Computed values

amorphous form of InGaZnO4, O atom (bonded to 1 In and 2 Zn; to 1 In and 3 Zn without the defect; 3.69 Å from the defect) at an O vacancy (charge +2; the missing O was bonded to 1 In, 1 Ga and 1 Zn; nearest metals In at 1.7 Å, Zn at 2.1 Å, Zn at 3.0 Å, Ga at 3.1 Å and Ga at 3.4 Å) / r²SCAN (remark: not checked against measurements; a learned potential made the glass; includes a lasting rearrangement of the glass; without the cell's charged background, about 0.2 eV higher per unit of positive charge; with the core hole its sign may differ) / initial-state ΔBE(O 1s) vs. the O mean in the defect-free film: -0.75 eV / initial-state O 1s core-level binding energy shift relative to the same atom in the defect-free structure: -0.29 eV
Heusler MgNi2In in Fm-3m, No. 225 / RPBE / lattice parameter a: 6.2607 Å [measured: a = 6.167 Å (Cu2MnAl type)]
a single Ni adatom on bare AlN(10-10), unreacted with the surface / r2SCAN+rVV10 (remark: this method missed its lab check) / energy required to remove the adatom from the surface to vacuum as a free atom: 2.84 eV
a single Ru adatom on Cu(100) with Cr in a quarter of its top layer / PBEsol (remark: a lower site may have been missed; functionals disagree on its spin; the added element's arrangement is assumed) / nearest-neighbor Cu distance at the saddle point of the minimum-barrier hop: 2.30 Å / zTS − z_top(clean) for the lowest-barrier hop: 1.45 Å / Bader charge at the saddle point for the most favorable hop: -0.31 e / size of the adatom's Hirshfeld spin moment at the activated state of the easiest hop: 1.44 Bohr magnetons
hydroxyl-terminated MgO(111) with 13.1 bridging OH groups per square nanometer, Mo atom (in ClMoO2; bonded to 2 O and Cl, and to 3 O of the surface) of the adsorbed product of the step O-H* + MoO2Cl2 → O-MoO2Cl* + HCl, adsorbed at a surface density of 1.09 × 10¹⁴ per cm² / r2SCAN on r2SCAN+rVV10 geometries (remark: the product may have lower forms; less sure, as electrons probably drifted into a level that the hole pulls down) / Bader atomic charge q(Mo) in the core-hole final state, hole charge counted: 2.33 e / ΔN_Bader of the adsorbate (core-hole state minus ground state, overestimates charge transfer): 0.54
gas-phase dissociative electron attachment e⁻ + SiH2(nPr) → SiH(nPr) + H⁻ / PBE0-D3(BJ)//ωB97X-D3(BJ) (remark: not checked against measurements) / thermochemical threshold Eth(0 K): 2.35 eV
Pca2_1 HfO2:(Y,Ce) with 6.25% Y and 3.12% Ce on the cation sublattice and 1.56% charge-compensating V_O on the O sublattice, cell relaxed to zero stress, single Hf29Y2CeO63 SQS, lowest-energy polarization inversion path found with no imposed uniformity, 32 f.u. / r2SCAN+rVV10 (remark: not checked against measurements; the saddle is unconfirmed; may be too low) / ferroelectric switching barrier: 50.5 meV per formula unit
amorphous In-Ga-Zn-O (In:Ga:Zn = 1:3:2), Zn atom (with a share of the trapped electrons; neighbours O at 1.94 and 1.98 Å; nearest metal Ga at 2.43 Å; 1.22 Å from the defect) at an O vacancy holding one H (charge -1; as H on metal; the missing O was bonded to 2 Ga and 1 Zn; nearest metals Zn at 1.2 Å, Ga at 1.8 Å, Ga at 2.2 Å, Zn at 3.1 Å and Zn at 3.6 Å) / HSE06 ΔSCF on r2SCAN geometries (remark: not checked against measurements; a learned potential made the glass; metals trap two of the electrons, and in HSE06 such forms are almost never as stable as charge +1; includes a lasting rearrangement of the glass; without the cell's charged background, about 0.2 eV higher per unit of positive charge) / EB(Zn 2p) − ⟨EB(Zn 2p, defect-free film)⟩: 0.35 eV